Calculated properties

HfTi4N5 (space group I4/mmm) | DFT (r2SCAN) | elastic constant C33: 559.5 GPa | elastic constant C44: 164.3 GPa | Poisson's ratio (Voigt–Reuss–Hill average): 0.228 | longitudinal sound velocity v_l (polycrystalline): 8.565 km s⁻¹ | transverse elastic wave velocity in the polycrystal: 5.083 km s⁻¹ | θ_D from elastic constants: 778.0 K
BePbN2 (space group I-42d), on the lattice of BeGeN2 | DFT-PBEsol | elastic constant C33: 419.7 GPa | elastic constant C44: 136.8 GPa | Poisson's ratio (Voigt–Reuss–Hill average): 0.398 | longitudinal sound velocity v_l (polycrystalline): 6.503 km s⁻¹ | transverse elastic wave velocity in the polycrystal: 2.672 km s⁻¹ | θ_D from elastic constants: 429.8 K